Compound, System, Method, Remark, Result
5-layer stack of BN in Ab Ca Ac Cb Bc stacking, "stacking sequence read from the bottom up, capital letters denote anions", optB86b-vdW, not checked against measurements, out-of-plane distance between the interfacial atomic planes of layers 1 and 2 from the bottom 3.255 angstrom; out-of-plane distance between the interfacial atomic planes of layers 2 and 3 from the bottom 3.259 angstrom; out-of-plane distance between the interfacial atomic planes of layers 3 and 4 from the bottom 3.248 angstrom; out-of-plane distance between the interfacial atomic planes of layers 4 and 5 from the bottom 3.275 angstrom
"MoS2 (3 layers, stacking AbA/CaC/AbA)", "stacking sequence read from the bottom up, capital letters denote anions", DFT (LDA), not checked against measurements, out-of-plane distance between the interfacial atomic planes of layers 1 and 2 from the bottom 2.894 angstrom; out-of-plane distance between the interfacial atomic planes of layers 2 and 3 from the bottom 2.894 angstrom
a 5-layer stack of WS2 in AbA CaC BcB CaC AcA stacking, "sites lettered from the bottom, anions in capitals", optB86b-vdW, not checked against measurements, out-of-plane distance between the interfacial atomic planes of layers 1 and 2 from the bottom 3.067 angstrom; out-of-plane distance between the interfacial atomic planes of layers 2 and 3 from the bottom 3.066 angstrom; out-of-plane distance between the interfacial atomic planes of layers 3 and 4 from the bottom 3.066 angstrom; out-of-plane distance between the interfacial atomic planes of layers 4 and 5 from the bottom 3.075 angstrom
4-layer stack of InSe in AbbA BccB AbbA BaaB stacking, "stacking sequence read from the bottom up, capital letters denote anions", optB86b-vdW, not checked against measurements, out-of-plane distance between the interfacial atomic planes of layers 1 and 2 from the bottom 3.008 angstrom; out-of-plane distance between the interfacial atomic planes of layers 2 and 3 from the bottom 3.004 angstrom; out-of-plane distance between the interfacial atomic planes of layers 3 and 4 from the bottom 3.074 angstrom
"stack of α-In2Se3 (fourfold side down), α-In2Se3 (fourfold side up) and α-In2Se3 (fourfold side down) (bottom to top) in AbBcA CaBbC AbBcA stacking", "stacking sequence read from the bottom up, capital letters denote anions", r²SCAN+rVV10, not checked against measurements, out-of-plane distance between the interfacial atomic planes of layers 1 and 2 from the bottom 3.122 angstrom; out-of-plane distance between the interfacial atomic planes of layers 2 and 3 from the bottom 3.089 angstrom
a 4-layer stack of MoSe2 in AbA BcB CaC AcA stacking, "sites lettered from the bottom, anions in capitals", DFT (LDA), not checked against measurements, out-of-plane distance between the interfacial atomic planes of layers 1 and 2 from the bottom 3.041 angstrom; out-of-plane distance between the interfacial atomic planes of layers 2 and 3 from the bottom 3.046 angstrom; out-of-plane distance between the interfacial atomic planes of layers 3 and 4 from the bottom 3.046 angstrom
3-layer stack of WSi2N4 in AbBcBbA BcCaCcB AbBcBbA stacking, "stacking sequence read from the bottom up, capital letters denote anions", DFT (LDA), not checked against measurements, out-of-plane distance between the interfacial atomic planes of layers 1 and 2 from the bottom 3.001 angstrom; out-of-plane distance between the interfacial atomic planes of layers 2 and 3 from the bottom 3.001 angstrom
a 4-layer stack of GaS in AbbA BccB CaaC AbbA stacking, "sites lettered from the bottom, anions in capitals", optB86b-vdW, not checked against measurements, out-of-plane distance between the interfacial atomic planes of layers 1 and 2 from the bottom 3.116 angstrom; out-of-plane distance between the interfacial atomic planes of layers 2 and 3 from the bottom 3.113 angstrom; out-of-plane distance between the interfacial atomic planes of layers 3 and 4 from the bottom 3.115 angstrom
WS2/MoS2/MoS2 heterotrilayer (top to bottom) with stacking order AbA CaC AbA, "stacking sequence read from the bottom up, capital letters denote anions, lattice-matched by strain", optB86b-vdW, not checked against measurements, out-of-plane distance between the interfacial atomic planes of layers 1 and 2 from the bottom 3.037 angstrom; out-of-plane distance between the interfacial atomic planes of layers 2 and 3 from the bottom 3.058 angstrom
"a stack of MoSe2, WSe2 and WSe2 (bottom to top) in AbA BcB AbA stacking", "sites lettered from the bottom, anions in capitals, strained to a common lattice", DFT (LDA), not checked against measurements, out-of-plane distance between the interfacial atomic planes of layers 1 and 2 from the bottom 3.065 angstrom; out-of-plane distance between the interfacial atomic planes of layers 2 and 3 from the bottom 3.082 angstrom
5-layer stack of WSe2 in AbA BcB CaC AcA BaB stacking, "stacking sequence read from the bottom up, capital letters denote anions", rev-vdW-DF2, not checked against measurements, out-of-plane distance between the interfacial atomic planes of layers 1 and 2 from the bottom 3.185 angstrom; out-of-plane distance between the interfacial atomic planes of layers 2 and 3 from the bottom 3.185 angstrom; out-of-plane distance between the interfacial atomic planes of layers 3 and 4 from the bottom 3.177 angstrom; out-of-plane distance between the interfacial atomic planes of layers 4 and 5 from the bottom 3.185 angstrom
3-layer stack of MoSi2N4 in AbBcBbA BcCaCcB CbBaBbC stacking, "stacking sequence read from the bottom up, capital letters denote anions", DFT (LDA), not checked against measurements, out-of-plane distance between the interfacial atomic planes of layers 1 and 2 from the bottom 3.000 angstrom; out-of-plane distance between the interfacial atomic planes of layers 2 and 3 from the bottom 2.855 angstrom
a 5-layer stack of H-MoTe2 in AbA BcB CaC AbA BcB stacking, "sites lettered from the bottom, anions in capitals", optB86b-vdW, not checked against measurements, out-of-plane distance between the interfacial atomic planes of layers 1 and 2 from the bottom 3.445 angstrom; out-of-plane distance between the interfacial atomic planes of layers 2 and 3 from the bottom 3.445 angstrom; out-of-plane distance between the interfacial atomic planes of layers 3 and 4 from the bottom 3.446 angstrom; out-of-plane distance between the interfacial atomic planes of layers 4 and 5 from the bottom 3.445 angstrom
AbbA-BccB-CaaC-stacked 3-layer GaSe, "stacking sequence read from the bottom up, capital letters denote anions", r²SCAN+rVV10, -, out-of-plane distance between the interfacial atomic planes of layers 1 and 2 from the bottom 3.309 angstrom; out-of-plane distance between the interfacial atomic planes of layers 2 and 3 from the bottom 3.309 angstrom